SnIn₅Sb₃Te (space group P1) / r²SCAN+rVV10 / net magnetic moment μ 0.00 μ_B/atom
KNiO2 (space group Pbca) / r²SCAN+U / net magnetic moment μ 0.00 μ_B/atom
MgGa3ZrN5 (space group R3m) / r2SCAN meta-GGA / net magnetic moment μ 0.00 μ_B/atom
InAgBa₂P₂H₂ (space group Pmna) / r2SCAN meta-GGA / net magnetic moment μ 0.00 μ_B/atom
AlLi₂ (space group Immm) / r2SCAN meta-GGA / net magnetic moment μ 0.00 μ_B/atom
ZnIn2SnP4 (space group P-42m) / r2SCAN meta-GGA / net magnetic moment μ 0.00 μ_B/atom
BeSm₂O₄ (space group Pna2₁) / DFT (PBEsol) (remark: 4f moments left out) / net magnetic moment μ 0.00 μ_B/atom
LiNbO3-type ZnGeO₃ / HSE06 hybrid DFT / net magnetic moment μ 0.00 μ_B/atom
ZrCu₄Se₄ (space group R3m) / HSE06 hybrid DFT / net magnetic moment μ 0.00 μ_B/atom
ZnMg₂ (space group Pnnm) / r2SCAN meta-GGA / net magnetic moment μ 0.00 μ_B/atom
Mn₂NiPbO₆ (space group R3̄) / r²SCANh (remark: the magnetic order is undecided) / net magnetic moment μ 0.00 μ_B/atom
CdCa₃ (space group P4₂/n) / DFT (PBEsol) / net magnetic moment μ 0.00 μ_B/atom
Ti6Sn7O26 (space group P21/c) / r2SCAN meta-GGA / net magnetic moment μ 0.00 μ_B/atom
ordered OsTe₀.₇₅Se₁.₂₅ (space group P1) / r²SCAN+rVV10 / net magnetic moment μ 0.00 μ_B/atom
Y₂O₃ (space group R3̄c) / HSE06 hybrid DFT / net magnetic moment μ 0.00 μ_B/atom
NiCo₂Mn₃ (space group P3̄m1) / r2SCAN meta-GGA / net magnetic moment μ 2.19 μ_B/atom